amorphous In-Ga-Zn oxide (In:Ga:Zn = 5:1:3), O atom (bonded to 3 In and 1 Zn; 3.44 Å from the defect) at an O vacancy (charge +2; the missing O was bonded to 1 Ga and 2 Zn; nearest metals Zn at 2.4 Å, Zn at 2.5 Å, Ga at 2.7 Å, In at 2.9 Å and Ga at 3.4 Å) by LAK on r²SCAN geometries (remark: such values missed their lab check; a learned potential made the glass) -> quadrupole coupling C_Q of ¹⁷O 2.37 MHz
bare Ru(0001) versus amorphous SiO2 with 4.1 OH per nm², initial uptake of bis(cyclopentadienyl)ruthenium after the inhibitor butanal (100 Pa; a full layer wherever it stays), precursor at 10 Pa by transition-state theory on optB88-vdW//r²SCAN+rVV10 (no better than guessing on published processes) (remark: r2SCAN+rVV10 missed its lab check on sticking probabilities; first steps on ideal surfaces, not a film's selectivity; one patch of a glass that a learned potential made; the slab has a lower form; this approach missed its lab check on selectivity; uptake on Ru(0001) may be too high) -> log10 of the uptake rate on Ru(0001) over that on SiO2 (150 °C) -0.9, log10 of the uptake rate on Ru(0001) over that on SiO2 (250 °C) -1.7, log10 of the uptake rate on Ru(0001) over that on SiO2 (350 °C) -2.1
reaction Al(CH3CH(CH2)CH3)3* → Al(CH3CH(CH2)CH3)2* + CH3CH(CH2)CH3* on Al-terminated Al3Ta(110) by harmonic transition-state theory on rev-vdW-DF2 (remark: this method missed its lab check on barriers) -> log10 of the forward rate constant in s⁻¹ (200 °C) 12.2, log10 of the forward rate constant in s⁻¹ (300 °C) 12.3, log10 of the forward rate constant in s⁻¹ (400 °C) 12.3, log10 of the backward rate constant in s⁻¹ (300 °C, per site at unit coverages) 8.3, log10 of the reaction probability per collision from the gas (300 °C) 0.0
Mo(PhEt)2 adsorbed on Mo(110) precovered with 4.6 H per nm², 1.75 nm² cell, PhEt: ethylbenzene by r²SCAN+rVV10//rev-vdW-DF2 (remark: the same calculation in rev-vdW-DF2 missed its lab check on clean surfaces) -> adsorption energy (negative if bound) -2.24 eV, change in adsorption energy from the clean surface (positive if weaker) 0.27 eV
amorphous Ga2O3, O atom (bonded to 3 Ga; 3.92 Å from the defect) at interstitial H (charge -1; as H on metal; nearest metals Ga at 1.6 Å, Ga at 1.7 Å, Ga at 2.5 Å, Ga at 2.6 Å and Ga at 3.2 Å) by r²SCAN (remark: such values missed their lab check; a learned potential made the glass; usually not the lowest form at this charge) -> quadrupole coupling C_Q of ¹⁷O 5.71 MHz, field-gradient asymmetry η 0.14
β-Si3N4, complex of the H interstitial and substitutional Mg on the Si site (H_i–Mg_Si), charge -1, C1 symmetry, local vibrational mode: the 2nd highest of 3 found about its light atoms, a bend or wag of H across its bond to N by r²SCAN (remark: further local modes may be missing) -> isotope shift of the harmonic wavenumber (¹⁵N in place of ¹⁴N at an N 1.04 Å from the defect's H) -3.6 cm-1
beta-Mn-type Mo3Re2C, DFT-r2SCAN optimised crystal structure by r²SCAN -> mean Fermi velocity 1.98 ×10⁵ m/s
Si-I, complex of the F interstitial and a lattice vacancy (F_i–v_Si), charge-state-specific ground-state geometry by HSE06 -> lowest principal value of the elastic dipole (positive if it expands the crystal) (charge +1, Fermi level at the valence band top) -7.3 eV, middle principal value of the elastic dipole (positive if it expands the crystal) (charge +1, Fermi level at the valence band top) -1.6 eV, highest principal value of the elastic dipole (positive if it expands the crystal) (charge +1, Fermi level at the valence band top) 8.0 eV
a free-standing (001) film of 10 cation layers cut from α-PbO2-type (Pbcn) GeO2, indexed on a 4.3 × 5.3 × 4.8 Å cell, bare by r²SCAN+rVV10 (remark: the same calculation in HSE06 missed its lab check; the k-mesh can miss a band edge) -> ionisation energy (from the bulk band edge, mean of both faces) 8.12 eV
hydrogenated amorphous silicon-carbon alloy (a-SiC:H) with 42 at.% H (model composition Si40C44H60), one Cl2 molecule, energetically preferred site in one glass model, centered 2.17 Å from the nearest atom of the unperturbed network, closest approach Cl–H at 1.90 Å by r²SCAN+rVV10 (remark: not checked against measurements; the glass is a bond-switching model; for the intact gas, which may also react with the glass) -> solution energy (from the free gas, negative if bound) -0.26 eV, zero-point correction to the solution energy 0.03 eV
hydroxylated monoclinic ZrO2(-111) facet bearing 4.5 bridging OH groups per square nanometer, MoO2Cl2 adsorbed on a full inhibitor layer of (dimethylamino)trimethylsilane (bound by SiMe3(NMe2) + H* → SiC3H9* + C2H7N; 3.0 per nm²), less one molecule per cell,, surface cell area 1.33 nm², p = 10 Pa by transition-state theory on rev-vdW-DF2//r²SCAN+rVV10 (remark: not checked against measurements; with estimated vibrations) -> log10 of the equilibrium fractional coverage by the intact molecule, ignoring reactions (400 °C) -2.5
HF attack on a Si(OH)3-SnH3 cluster representing SiGeSn with Si–Sn bond rupture in aqueous medium, 3 additional explicit water molecules, 1 M etchant, associative mechanism by LC-ωPBE-D3(BJ)/SMD//B3LYP-D4 (remark: this method missed its lab check) -> Gibbs energy barrier at 25 °C (largest rise from the reactants or any minimum reached first) 55.9 kJ/mol, log10 of the Eyring rate per bond in s⁻¹ (25 °C, 1 mol/L of etchant) 3.0
an adatom of N on free-standing monolayer 1T-SnS2 by HSE06 (remark: a further charge may be stable) -> most stable charge with Fermi level in mid gap 0.00 e, highest stable charge 2 e, lowest stable charge -1 e
cubic BN, substitutional Ta on the B site (TaB), neutral defect with 2 unpaired electrons, concentration 1 × 10²⁰ cm⁻³ by r²SCAN + T-matrix and Boltzmann transport (remark: this method missed its lab check; leaves out scattering by the defect's spin or reorientation) -> mean phonon-defect scattering rate from the mass change alone (3 THz) 8.9 ns⁻¹, mean phonon-defect scattering rate from the mass change alone (4 THz) 76 ns⁻¹, mean phonon-defect scattering rate from the mass change alone (6 THz) 590 ns⁻¹, mean phonon-defect scattering rate from the mass change alone (8 THz) 110 ns⁻¹, mean phonon-defect scattering rate from the mass change alone (12 THz) 55 ns⁻¹, mean phonon-defect scattering rate from the mass change alone (16 THz) 54 ns⁻¹
gaseous B(OEt), name: ethoxoboron by ωB97M-V//ωB97X-D3(BJ) -> B 2s share of the orbital emptied by vertical ionization 66 %, B 2p share of the orbital emptied by vertical ionization 23 %, root-mean-square radius of the orbital emptied by vertical ionization 1.3 Å
Si dangling bond (backed by two Si and one O) with P in place of the Si near the interface of Al2O3 on Si(001), at a depth of 0.6 Å in Si, measured from interface 1 between its upper (001) face and Al2O3 by HISS (remark: one site in one model; one charge is only metastable; the same calculation in HSE06 missed its lab check) -> transition level above valence band of Si (+1/0) -0.11 eV
gaseous Rh(MeCp)(C4H6), C4H6: butadiene by PBE0-D3(BJ) -> dipole moment 0.97 D, HOMO energy -5.57 eV, calculated HOMO-LUMO gap 5.34 eV, zero-point energy 527.0 kJ/mol, standard entropy at 298 K 424 J/(mol K), harmonic wavenumber of the strongest infrared band 820 cm-1
a-Al2O3, reaction Al-O + HF → Al-F + H-O of one molecule with one Al-O bond, min. found across such bonds by r²SCAN on r²SCAN+rVV10 geometries (remark: barely checked against measurements; a learned potential made the glass; probably about 0.2 eV too low, to judge by coupled cluster on molecules; the search is unsure in glasses with a metal; the molecule may have easier ways to react) -> transition-state energy (relative to the free gas and the empty glass) -0.38 eV
SiCl2I2 adspecies on the Si termination of NiSi2(111) by detailed balance with unit sticking on rev-vdW-DF2 (remark: this method missed its lab check on binding energies) -> log10 of the desorption rate constant in s⁻¹ (200 °C) 11.6, log10 of the desorption rate constant in s⁻¹ (300 °C) 12.5, log10 of the desorption rate constant in s⁻¹ (400 °C) 13.1
atomic P on the Rh(110) surface, 1.6 P atoms/nm², most stable site by rev-vdW-DF2 -> height of P above the clean surface's top atoms 0.95 Å, distance from P to the nearest Rh 2.28 Å, Bader charge of P -0.01 e
amorphous In-Ga-Zn oxide (In:Ga:Zn = 3:1:1), In atom (neighbours O at 2.07, 2.10, 2.10, 2.14 and 2.43 Å; nearest metal Ga at 3.38 Å; 2.8 Å from the defect) at interstitial H (charge +1; as a hydroxyl; nearest metals In at 2.5 Å, In at 2.8 Å, In at 2.9 Å, In at 3.1 Å and In at 3.1 Å) by LAK ΔSCF on r²SCAN geometries (remark: not checked against measurements; a learned potential made the glass; without the cell's charged background, about 0.2 eV higher per unit of positive charge) -> core-level In 3d binding-energy shift (relative to its element's mean in the defect-free film) 0.55 eV
Al(CH3CH(CH2)CH3)2(Me-amd) adsorbed on Al-terminated θ-CuAl2(001), Me-amd: N,N'-dimethylacetamidinate by RPBE//rev-vdW-DF2 (remark: the same calculation in rev-vdW-DF2 missed its lab check) -> adsorption energy (negative if bound) 0.12 eV, formation energy (against Al(s), CH4(g), NH3(g) and H2(g)) 10.95 eV
CH2 adsorbed on RhAl(110) exposing both Al and Rh atoms by r²SCAN+rVV10//rev-vdW-DF2 (remark: the same calculation in rev-vdW-DF2 missed its lab check) -> formation energy (against CH4(g) and H2(g)) 1.34 eV
amorphous MoO3 with 4.1 × 10¹⁴ OH/cm² (model of Mo native oxide), reaction MoCl5 → MoCl4* + Cl* at a full inhibitor layer of ethanol (bound by EtOH + OH* → C2H5O* + H2O; 3.4 per nm²), less one molecule per cell,, 1.46 nm² of surface per supercell by HSE06-D3(BJ)//r²SCAN+rVV10 (remark: not checked against measurements; from a constrained structure, not a true saddle; one patch of a glass that a learned potential made; the top may be a constrained point on the way into the layer) -> transition-state energy (relative to the separated reactants) -0.82 eV, shift of the transition-state energy by the inhibitor (inhibited less uninhibited surface, each at its best site) -0.40 eV